Calculated properties

α-Al2O3 (R-3c), Ga on Al's site, net spin 1 μB at charge +1 and 0 μB at charge 0 by HISS (remark: such barriers missed their lab check, and real ones can be far lower) -> classical hole capture barrier at charge 0 from the configuration coordinate diagram 0.15 eV
O vacancy (V_O) in an MIM stack of amorphous Al2O3 with TiN(001) electrodes, 5.2 more O atoms/nm², N = 8.6×10¹³ cm⁻², a-Al2O3 site coordinated to 3 Al, 7.6 Å from the electrode's outermost plane at interface 1 by r²SCAN (remark: one site in one model; includes another atom's leaving its site; includes a wider rearrangement of the stack; a lone defect's would differ; not checked against measurements) -> defect formation energy at the electrode Fermi level, referenced to O2 molecules 3.74 eV, energy cost of moving oxygen from this site to an interstitial site deep in the electrode (negative when favourable) 5.23 eV, oxygen scavenging energy of this site, with the O filling an existing N vacancy of the electrode (negative = favorable) -1.13 eV, segregation energy of this site's O to the nearer interface (negative = segregation favored) 1.50 eV
nickel monoaluminide (Pm-3m, #221), randomly distributed substitutional Al on Ni sites, 24% of Ni sites, equivalent to 11.8 per 100 total lattice sites by GGA-PBEsol (remark: a cell changed shape, which a film might not allow) -> mass per unit volume 5.11 g/cm³, (V − V_perfect)/V_perfect at equal number of lattice sites (uncertainty ≥ 0.5 pp) 8.8 %
NF3 on the Ge(100)-(2×1):H surface, one H on every dimer atom, adsorbed as the whole molecule, 0.78 per square nanometre by r2SCAN+rVV10 (remark: at best metastable, as a reacted form is lower in r2SCAN+rVV10) -> closest-contact distance between adsorbate F and surface Ge atoms not bonded to each other 3.40 angstrom, maximum change in F–N bond length upon adsorption 0.011 angstrom
InGaZnO4 (R3m) with Ta on 25% of the Zn sites (3.1×10²¹ cm⁻³), crystal with Ga and Zn in separate layers, periodic array of neutral dopants, at the undoped r2SCAN lattice, site symmetry m, no spin-orbit coupling by HSE06 on r2SCAN geometries (remark: not checked against measurements; another form is close in energy, and other methods may prefer it) -> magnetic moment per dopant atom 1.14 μB, Ta magnetic moment 0.76 μB, local magnetic moment on the neighbors of Ta 0.02 μB
pseudomorphic Hf on bare ZrN(100) by r2SCAN+rVV10 (remark: this method missed its lab check on wetting) -> incremental formation energy per atom of layer 1 vs. unstrained bulk metal (negative values indicate wetting) 0.22 eV, formation energy per atom of monolayer 2 relative to the unstrained bulk metal -0.18 eV, formation energy per atom of monolayer 3 relative to the unstrained bulk metal 0.14 eV, excess surface energy of the monolayer-covered substrate over the bare substrate, bulk-metal reference 0.34 J/m^2, adsorption energy per atom of the first monolayer, free-atom reference (positive = exothermic) 6.47 eV
the gas-phase dissociative ionization e⁻ + ZrCl3(OPh) → ZrCl2(OPh)⁺ + Cl + 2 e⁻ by r2SCAN-D4//ωB97X-D3(BJ) (remark: not checked against measurements) -> thermodynamic threshold energy at 0 K 12.05 eV
niobium indium carbide MAX phase, r2SCAN lattice parameters and atomic positions by HSE06 + Boltzmann transport with a constant relaxation time (remark: the same calculation in r2SCAN missed its lab check on Hall coefficients for a constant mean free path) -> ordinary Hall coefficient R_0 at 295 K in a weak field parallel to a (negative for electron-like carriers) -4.05 ×10⁻¹⁰ m³/C, R_H (ordinary, B → 0, B ∥ c, T = 295 K, negative if electron-like) -0.086 ×10⁻¹⁰ m³/C, 295 K ordinary Hall coeff. (low field, avg. over directions, − for electrons, + for holes) -2.73 ×10⁻¹⁰ m³/C